| Crystal | Space group | System | Theory | Remark | Result |
|---|---|---|---|---|---|
| BeAl2O4 | Fd-3m | (310) surface | r2SCAN | may be polar | surface energy 2.1 J/m2 |
| Ruddlesden–Popper Cs2SnI2Cl2 | - | - | r²SCAN+rVV10 | - | bulk modulus 18 GPa |
| Bi2Zr5O13 | P21/c | - | r2SCAN | - | energy of formation -3.1 eV/atom |
| Mn2Cr5SbO12 | No. 164 | - | r²SCAN+U | - | shear modulus 76 GPa; Young's modulus 200 GPa |
| Cu2In2O5 | No. 33 | - | HSE06 | - | calculated least direct gap 2.57 eV; density 6.77 g/cm³; energy above competing phases 3 meV/atom |
| Hg9O2F14 | P-3 | - | r²SCAN+rVV10 | - | net moment 0.0 μB/atom |
| V15IrB16 | No. 25 | - | r2SCAN | - | density 6.49 g/cm³; energy above competing phases 30 meV/atom; cohesive energy 6.37 eV/atom; states at Fermi level 0.39 per eV per atom |
| Sr2SnSe4 | No. 40 | - | r²SCAN+rVV10 | - | net moment 0.0 μB/atom |
| SnTeO4F2 | No. 14 | - | HSE06 | - | calculated band gap 2.7 eV |
| RbSn30MoSe32 | No. 1 | - | HSE06 | - | calculated band gap 1.1 eV |
| Bi12PdTa3O27F(0 1 0) surface | No. 1 | - | r2SCAN | - | surface energy 0.6 J/m2 |
| Ac4TeS5 | Cc | - | HSE06 | - | calculated least direct gap 2.88 eV |
| Ti2ZnN | C2/m | - | r2SCAN | - | net moment 0.0 μB/atom |
| Hf3H2S2 | No. 119 | - | r2SCAN | - | energy of formation -1.0 eV/atom |
| Zn15SnS16 | I-43m | - | r²SCANh | - | volume 20 Å³/atom |
| Lu3TaO7 | No. 20 | - | r2SCAN | - | density 9.68 g/cm³; energy above competing phases 14 meV/atom; cohesive energy 7.37 eV/atom |
| ZnHfN2 | P63mc | - | r2SCAN | - | net moment 0.0 μB/atom |
| HfTi2Al | No. 139 | - | r2SCAN | - | shear modulus 64 GPa; Young's modulus 162 GPa |
| GdGa15As16 | I-43m | (310) surface | r2SCAN | - | surface energy 0.9 J/m2 |
| Sr3SnS4 | No. 217 | - | r2SCAN | - | volume 27 Å³/atom |
| Pd3Pb3Bi4 | No. 97 | - | r²SCAN+rVV10 | - | density 11.97 g/cm³; energy above competing phases 35 meV/atom; cohesive energy 3.45 eV/atom; states at Fermi level 0.42 per eV per atom |
| TlIn3O3(OH)5F | No. 31 | - | HSE06+D3 | - | energy of formation -1.4 eV/atom |
| NaY7Ag2Si6As4 | No. 8 | - | r2SCAN | - | net moment 0.0 μB/atom |
| Sc6Ni16Si7 | Fm-3m | - | r2SCAN | - | shear modulus 92 GPa; Young's modulus 235 GPa |